Q: What does r²SCAN+rVV10 give for orthorhombic K2NaHgCl5 (potassium sodium mercury chloride) (space group Cmc21)?
A: The average Bader charge of K is 0.86 e, the average Bader charge of Na is 0.87 e, the average Bader charge of Hg is 0.95 e and the average Bader charge of Cl is -0.71 e.

Task: estimate the r²SCAN+rVV10 result for C9H12OS5 (space group P-1).
Answer: average Bader charge of C -0.03 e, average Bader charge of H 0.06 e, average Bader charge of O -1.13 e and average Bader charge of S 0.14 e